DFT results

crystal, symmetry, case, theory, remark, result
RhAu4, I4/m, "(100) surface, 9.5 Å film", DFT (PBEsol), -, electronic DOS in a window of about ±0.2 eV centered on the Fermi energy 1.003 states/eV per atom
trigonal PtAuGa₂, #164, "Si_Ga, 5.56% Si", r²SCAN+SOC, -, electronic DOS in a window of about ±0.4 eV centered on the Fermi energy 0.338 states/eV per atom
rhombohedral La₂NiCuO₆, #148, "(112̄0)-oriented surface, 8.2 Å film", DFT (PBEsol), -, E_surf 1.13 J/m²
monoclinic Zr₂Se₃Te, #12, "2D sheet, 1 layer", vdW-DF-C09, doubtful: the gap is so narrow that the bands may be crossed or inverted, calculated Eg (direct) 0.165 eV
monoclinic Ba₂CdB₂O₆, #12, -, hybrid DFT (HSE06), -, separation of the closest pair of atoms 1.370 angstrom
ZrMo2SiC4, P3m1, "(11-20) surface, 5.1 Å film", AM05, doubtful: it includes the strain energy of another functional's geometry, E_surf 2.14 J/m²
tetragonal In₄PAsSb₂, #115, "Va_P×, 32-atom cell, from the pure elements", hybrid DFT (HSE06), doubtful: it includes the strain energy of another functional's geometry, ΔEf 2.62 eV
Sb3As5Se12, Pm, -, SOGGA, -, calculated band-gap energy 0.39 eV